DFT results

The (110) facet of tetragonal intermetallic MoRh4Pt4 (I4/mmm) (11.5 Å film) was studied in SOGGA, where its work function equals 5.16 eV.

Within DFT (r2SCAN), a 2D slab of monoclinic PtNb2Te6 (platinum niobium telluride) (C2/m) (2 layers) is found to have a work function of 4.75 eV.

The (001) facet of orthorhombic intermetallic YScIr (Pnma) (4.3 Å film) was studied in vdW-DF3-opt2, where its work function equals 3.01 eV.

Within HSE12s, the (10-10) facet of hexagonal Sc3Ru3BP2 (P-62m) (16.9 Å film) is found to have a work function of 3.55 eV.

Within hybrid DFT (HSE06), a sheet of HfSbS4 is found to have a work function of 5.91 eV.

The (010) facet of orthorhombic CeCrS3 (cerium chromium sulfide) (Pnma) (3.7 Å film) was studied in MS0, where its work function equals 5.07 eV.

The (110) facet of tetragonal intermetallic Hf2ZrNi (P4/mmm) (4.5 Å film) was studied in DFT (r2SCAN), where its work function equals 3.99 eV.

Within hybrid DFT (HSE06), the (001) facet of monoclinic intermetallic La2Pd2Au3 (C2/m) (6.7 Å film) is found to have a work function of 4.52 eV.